DFT results

Formula; Functional; Remark; Result
Ir/Cd2SeTe(001) Schottky contact; r2SCAN with HSE06 band edges; "this method failed a lab check: a barrier's change between two contacts on one III–V crystal; this method failed a lab check: a barrier's change between two nitrides or other such compounds on Si or Ge"; "n-type Schottky barrier height 0.10 eV; p-type Schottky barrier height 0.99 eV"
La2BiO2(103) [I4/mmm] covered by Nb6C5(021) [C2/m]; r2SCAN+rVV10; -; "work of separation W_sep 2.18 J m-2; shortest distance across the interface 2.02 angstrom; CPD 0.00 eV"
CaSnO3/KNb0.5Sb0.5O3 on KSbO3(001); a dielectric-dependent hybrid + SOC; this method failed a lab check: barrier for electrons; CBO (second layer − the first layer) -0.022 eV
Pt3Hf/a-Al2O3 interface; r2SCAN with HSE06 band edges; "a learned potential made the glass; doubtful"; p-type Schottky barrier height 3.479 eV
interface between Hf(0001) and Ti2N(111); r2SCAN+rVV10; -; "work of separation W_sep 3.55 J m-2; work of adhesion (limited to the metal's work of cohesion) 3.55 J m-2; angle of contact 50 degrees; separation between the metal and substrate slabs 2.28 angstrom"
interface between Ce(001) and zinc blende-structured SiC(110); r2SCAN+rVV10 with HSE06 band edges; -; n-type Schottky barrier height 0.70 eV
WC(10-10) [P-6m2] contact on ZnRh2O4(110) [Fd-3m]; r2SCAN+rVV10 with HSE06 band edges; this method failed a lab check: a barrier's change between two metals on one substrate; "n-type Schottky barrier height 1.47 eV; p-type Schottky barrier height 1.47 eV"
GaN with an a-Ta0.6Y0.4O2.1 overlayer; r2SCAN with hybrid band edges; a learned potential made the glass; valence band offset (hole barrier) 1.19 eV
Ge2Sb2Te5(0001) [P-3m1] covered by ZrSe3(001) [P21/m]; r2SCAN+rVV10; -; "work of separation W_sep 0.32 J m-2; shortest distance across the interface 3.78 angstrom; potential step due to the interface dipole 0.30 eV"
HfNi2Ga/4H-SiC(0001) Schottky contact; DFT-r2SCAN; -; interface energy 1.43 J m-2
AgInS2(110) [I-42d] covered by AuSn(10-10) [P63/mmc]; r2SCAN+rVV10; -; "shortest distance across the interface 2.48 angstrom; potential step due to the interface dipole -0.70 eV"
BeO(10-10) [P63mc]/RbI(100) [Fm-3m] heterointerface; r2SCAN+rVV10 with HSE06 band edges; -; "VBO (film − the substrate) -2.43 eV; CBO (film − the substrate) 2.56 eV"
Pbcn W2C(101) on I-42m Zr3GeO8(101); r2SCAN+rVV10; this method failed a lab check: work of separation; work of separation W_sep 2.24 J m-2
Al(111) [Fm-3m] covered by CuAl2(110) [I4/mcm]; r2SCAN+rVV10; -; "work of separation W_sep 2.03 J m-2; shortest distance across the interface 2.66 angstrom; CPD 0.36 eV"
I41/amd GdVO4(110) on Fm-3m PbSe(100); r2SCAN+rVV10; -; "work of separation W_sep 0.35 J m-2; shortest distance across the interface 2.59 angstrom; potential step due to the interface dipole 0.22 eV"
Bi2O2Te(101) [I4/mmm] covered by PdHg(110) [P4/mmm]; r2SCAN+rVV10; this method failed a lab check: work of separation; work of separation W_sep 0.85 J m-2